DFT results

r²SCAN run on (112)-oriented BeGa₂SiN₄ surface (I4̄) (remark: may be polar) finished: specific surface energy = 2.7 J/m^2
r²SCAN run on (001)-oriented cadmium pyrovanadate surface (C2/m) finished: specific surface energy = 0.6 J/m^2
r²SCAN run on (110)-oriented ScCo₃C surface (Pm3̄m) finished: specific surface energy = 2.5 J/m^2
r2SCAN+D4 run on Nd3N2SeBr (Pnma), (100) surface finished: specific surface energy = 0.5 J/m^2